Calculated properties

compound & case & functional & remark & formation energy E$_{form}$ at the metal electrode's Fermi level (chemical potentials from graphite and the O$_2$ molecule) [eV] \\
\hline
C on O's site in a stack of amorphous HfO$_2$ between TiN(001) electrodes with 5.2 more O per nm² & in the interfacial atomic layer of the electrode at interface 1, 1 Hf and 1 Ti nearest neighbours, areal density 8.6×10¹³ cm⁻² & DFT-PBEsol & one site in one model; the defect moves or rebonds away from this site; includes a wider rearrangement of the stack; not checked against measurements & 5.39 \\